Crystal & Symmetry & Case & Method & Range of ⁵⁷Fe Mössbauer isomer shifts across sites [mm/s] & ⁵⁷Fe quadrupole splitting [mm/s] \\
\hline
W8Fe2Al & I4/mmm & element: Fe & r2SCAN meta-GGA & 0.00 & 0.34 \\